Computed values

1. monoclinic GaPd₈Sb₂ [C2/m, no. 12]: r²SCAN electrons per atom (filled shells, Pd 4d) 9.4, band centre from the Fermi level (filled shells, Pd 4d) -2.90 eV, electrons per atom (filled shells, Ga 4s) 1.2, band centre from the Fermi level (filled shells, Ga 4s) -7.15 eV, electrons per atom (filled shells, Ga 4p) 2.1, band centre from the Fermi level (filled shells, Ga 4p) -3.54 eV
2. rhombohedral SmH₂Br [R-3m, no. 166]: r2SCAN+rVV10 electrons per atom (filled shells, Sm 5d) 1.9, band centre from the valence band top (filled shells, Sm 5d) -3.53 eV, electrons per atom (filled shells, H 1s) 1.2, band centre from the valence band top (filled shells, H 1s) -3.56 eV, electrons per atom (filled shells, Br 4p) 5.3, band centre from the valence band top (filled shells, Br 4p) -3.31 eV
3. MgMn2(PO4)2 [P1]: r2SCAN+U electrons per atom (filled shells, Mn 3d) 5.2, band centre from the valence band top (filled shells, Mn 3d) -2.21 eV, electrons per atom (filled shells, P 3p) 1.0, band centre from the valence band top (filled shells, P 3p) -6.07 eV, electrons per atom (filled shells, O 2p) 5.1, band centre from the valence band top (filled shells, O 2p) -3.84 eV
4. perovskite VCdO₃: r2SCAN+U electrons per atom (filled shells, Cd 4d) 9.9, band centre from the valence band top (filled shells, Cd 4d) -7.55 eV, electrons per atom (filled shells, V 3d) 2.9, band centre from the valence band top (filled shells, V 3d) -3.50 eV, electrons per atom (filled shells, O 2p) 5.0, band centre from the valence band top (filled shells, O 2p) -3.54 eV
5. rhombohedral Zn₁₆AgLa₂ [R3m, no. 160]: r²SCAN electrons per atom (filled shells, Zn 3d) 10, band centre from the Fermi level (filled shells, Zn 3d) -7.59 eV
6. orthorhombic Mn (manganese) [Cmcm, no. 63]: r²SCAN electrons per atom (filled shells, Mn 3d) 5.6, band centre from the Fermi level (filled shells, Mn 3d) -3.36 eV
7. tetragonal ZnAg₄Y₅ [P4/mmm, no. 123]: r²SCAN electrons per atom (filled shells, Y 4d) 2.2, band centre from the Fermi level (filled shells, Y 4d) -1.87 eV, electrons per atom (filled shells, Ag 4d) 9.7, band centre from the Fermi level (filled shells, Ag 4d) -5.25 eV, electrons per atom (filled shells, Zn 3d) 9.9, band centre from the Fermi level (filled shells, Zn 3d) -7.18 eV
8. U2Pd2In [P4/mbm]: r²SCAN electrons per atom (filled shells, U 6d) 2.5, band centre from the Fermi level (filled shells, U 6d) -2.56 eV, electrons per atom (filled shells, U 5f) 3.0, band centre from the Fermi level (filled shells, U 5f) -0.52 eV, electrons per atom (filled shells, Pd 4d) 9.1, band centre from the Fermi level (filled shells, Pd 4d) -3.80 eV
9. CaRhSbO6 [P-31c]: r²SCAN electrons per atom (filled shells, O 2p) 5.0, band centre from the Fermi level (filled shells, O 2p) -3.19 eV
10. monoclinic Mo₅Bi₁₄O₃₆ [C2, no. 5]: r²SCAN electrons per atom (filled shells, Bi 6s) 1.8, band centre from the valence band top (filled shells, Bi 6s) -7.91 eV, electrons per atom (filled shells, Bi 6p) 1.3, band centre from the valence band top (filled shells, Bi 6p) -3.39 eV, electrons per atom (filled shells, Mo 4d) 3.4, band centre from the valence band top (filled shells, Mo 4d) -4.34 eV
11. SrLaTiO4 [Aem2]: r2SCAN+U electrons per atom (filled shells, O 2p) 5.0, band centre from the valence band top (filled shells, O 2p) -4.89 eV
12. monoclinic RuNi₂La₈ [C2/m, no. 12]: r²SCAN electrons per atom (filled shells, La 5d) 2.2, band centre from the Fermi level (filled shells, La 5d) -1.35 eV, electrons per atom (filled shells, La 4f) 0.1, band centre from the Fermi level (filled shells, La 4f) -1.39 eV, electrons per atom (filled shells, Ni 3d) 8.8, band centre from the Fermi level (filled shells, Ni 3d) -2.01 eV
13. orthorhombic Ga₅Pd₃Y₂ [Cmc2₁, no. 36]: r²SCAN electrons per atom (filled shells, Ga 4p) 2.1, band centre from the Fermi level (filled shells, Ga 4p) -3.02 eV
14. rhombohedral Pd₄NiSe₈ [R-3m, no. 166]: r²SCAN electrons per atom (filled shells, Ni 3d) 8.6, band centre from the Fermi level (filled shells, Ni 3d) -2.04 eV, electrons per atom (filled shells, Pd 4d) 8.7, band centre from the Fermi level (filled shells, Pd 4d) -3.77 eV, electrons per atom (filled shells, Se 4p) 4.4, band centre from the Fermi level (filled shells, Se 4p) -3.30 eV
15. monoclinic ReHgO₄Cl [C2/m, no. 12]: r2SCAN+rVV10 electrons per atom (filled shells, Hg 5d) 9.9, band centre from the valence band top (filled shells, Hg 5d) -4.72 eV, electrons per atom (filled shells, Re 5d) 3.8, band centre from the valence band top (filled shells, Re 5d) -4.61 eV, electrons per atom (filled shells, O 2p) 4.7, band centre from the valence band top (filled shells, O 2p) -2.53 eV
16. NbPt6In [P4/mmm]: r²SCAN electrons per atom (filled shells, In 5p) 2.1, band centre from the Fermi level (filled shells, In 5p) -4.98 eV
17. orthorhombic Cu₅Sr₂Si₃ [Ibam, no. 72]: r²SCAN electrons per atom (filled shells, Cu 3d) 9.7, band centre from the Fermi level (filled shells, Cu 3d) -3.28 eV, electrons per atom (filled shells, Si 3p) 3.6, band centre from the Fermi level (filled shells, Si 3p) -2.77 eV
18. tetragonal AlPSe₄ [P-42c, no. 112]: r2SCAN+rVV10 electrons per atom (filled shells, Al 3p) 1.6, electrons per atom (filled shells, P 3p) 2.9, electrons per atom (filled shells, Se 4p) 4.4, band centre from the valence band top (filled shells, Se 4p) -2.42 eV
19. SrPd4Ag2 [I4/mmm]: r²SCAN electrons per atom (filled shells, Pd 4d) 9.6, band centre from the Fermi level (filled shells, Pd 4d) -2.05 eV, electrons per atom (filled shells, Ag 4d) 9.8, band centre from the Fermi level (filled shells, Ag 4d) -4.40 eV
20. TlGaTe2 [I4/mcm]: r2SCAN+rVV10 electrons per atom (filled shells, Te 5s) 1.7, band centre from the valence band top (filled shells, Te 5s) -10.73 eV, electrons per atom (filled shells, Te 5p) 4.3, band centre from the valence band top (filled shells, Te 5p) -2.24 eV
21. BaBiIO6 [P312]: r²SCAN electrons per atom (filled shells, I 5p) 1.4, band centre from the valence band top (filled shells, I 5p) -6.27 eV, electrons per atom (filled shells, O 2p) 5.0, band centre from the valence band top (filled shells, O 2p) -2.61 eV
22. orthorhombic NiWB₂ [Pnma, no. 62]: r²SCAN electrons per atom (filled shells, W 5d) 4.9, band centre from the Fermi level (filled shells, W 5d) -4.08 eV, electrons per atom (filled shells, Ni 3d) 8.7, band centre from the Fermi level (filled shells, Ni 3d) -2.90 eV, electrons per atom (filled shells, B 2p) 2.7, band centre from the Fermi level (filled shells, B 2p) -5.92 eV
23. hexagonal PdTi₆As₂ [P-62m, no. 189]: r²SCAN electrons per atom (filled shells, Ti 3d) 3.0, band centre from the Fermi level (filled shells, Ti 3d) -1.53 eV, electrons per atom (filled shells, Pd 4d) 9.0, band centre from the Fermi level (filled shells, Pd 4d) -4.55 eV, electrons per atom (filled shells, As 4s) 1.6, band centre from the Fermi level (filled shells, As 4s) -11.95 eV
24. Hf2GaAl6 [C2/m]: r²SCAN electrons per atom (filled shells, Al 3p) 2.1, band centre from the Fermi level (filled shells, Al 3p) -3.80 eV